Formula & Symmetry & Case & Method & Remark & Largest local magnetic moment (spin contribution) [Bohr magnetons] \\
\hline
Fe3GaSn2 & P6/mmm & - & r²SCAN+rVV10 & - & 2.523 \\
VMnAl2 & F-43m & (110) surface, 16.6 Å film & HLE16 & - & 4.163 \\
ruthenium indium iodide (RuInI$_6$) & #5 & 2D sheet, 1-layer slab & HSE06+D3(BJ) & - & 0.897 \\
I4 Mo1 O1 Tl1 & #5 & 2D sheet, 2 ML & DFT (r2SCAN) & not the ground state & 0.477 \\
chromium gallium aluminum oxide (CrGa$_2$AlO$_6$) & #146 & - & DFT (LDA) & - & 2.978 \\
barium molybdenum fluoride (BaMoF$_6$) & #166 & (11$\bar{2}$0) facet, 3.7 Å thin film & hybrid DFT (HSE06) & - & 1.274 \\
Cu1 O3 Si1 & #51 & - & optB86b-vdW+U & not the ground state & 0.762 \\
Cu2 Mg1 O8 P2 & #5 & neutral vacancy on the Cu sublattice (site 1 of 2), 52-atom supercell & DFT (PBEsol) & - & 0.677 \\
Mn-Co-Al compound Mn$_2$CoAl & #216 & - & AM05 & doubtful: the moment doesn't fit the electron count, so bands are partly filled on this k-mesh & 3.180 \\
Fr4 O5 Te1 & #79 & Ta substitutional on Te, substituted fraction x = 1/4 & r²SCAN+D3(BJ)-ATM & doubtful: the cell's symmetry or starting geometry may have kept it from a lower structure & 0.255 \\
La1 O6 Ru1 Sb1 & #149 & - & N12 & - & 1.413 \\
inverse Heusler Fe$_2$CoSi & - & (110) facet, 7.8 Å thin film & DFT (PBEsol) & - & 2.736 \\
antifluorite Li$_6$CoO$_4$ & - & - & WC & - & 2.405 \\
silver cobalt nickel fluoride (AgCo$_2$NiF$_8$) & #65 & (100) facet, 9.9 Å thin film & HSEsol & not the ground state & 2.932 \\
manganese nickel fluoride (MnNiF$_6$) & #148 & (11$\bar{2}$0) facet, 12.4 Å thin film & hybrid DFT (HSE06) & - & 2.870 \\
Mn-Au-Cu compound MnAu$_8$Cu$_2$ & #12 & (110) facet, 7.7 Å thin film & DFT (PBEsol) & doubtful: the result may have an error that comes from the set-up or the analysis & 4.101 \\